Calculated properties

| formula | space group | theory | hyperbolic bandwidth [eV] | mean ε2 over 800–2500 nm (interband only, no Drude term) |
|---|---|---|---|---|
| YPt₅ | Cmmm | r2SCAN | 0.00 | 47 |
| Mo₂CoPt | Pmmm | r2SCAN | 0.00 | 65 |
| Ca₃Mg₇Pt₄ | C2/m | r2SCAN | 0.00 | 44 |
| Ca2Ir3InGa4 | P-4m2 | r2SCAN | 0.00 | 45 |
| Zn2Ga6Sn | C2/m | r2SCAN | 0.00 | 88 |
| Ca₂Au₃Ga₆ | P-62m | r2SCAN | 0.00 | 51 |
| YNi₃Be₂ | P6/mmm | r2SCAN | 0.00 | 46 |
| Pt2FeAl | P4/mmm | r2SCAN | 0.00 | 42 |
| BaCu4Ga4 | I4/m | r2SCAN | 0.00 | 45 |
| Ca₂RhAu₃Ga₄ | P-4m2 | r2SCAN | 0.00 | 45 |
| La2Ni4InAl | P-3m1 | r2SCAN | 0.00 | 25 |
| Y₃Ir₅B₂ | P4/mbm | r2SCAN | 0.00 | 36 |